First-principles data

Task: estimate the DFT (r2SCAN) result for Pr3Co3Ga (space group Cmcm) (remark: metallic, and in good metals electrons carry most of the heat).
Answer: K/G 3.79, longitudinal elastic wave velocity (v_l) 3.50 km/s, transverse wave speed c_T 1.55 km/s, average elastic wave velocity v_m 1.74 km/s, Debye temperature 187 K and κ_L,min 0.48 W m-1 K-1

Task: estimate the DFT (r2SCAN) result for Y4Mg3Rh2 (space group P2/m).
Answer: bulk modulus B_0 51 GPa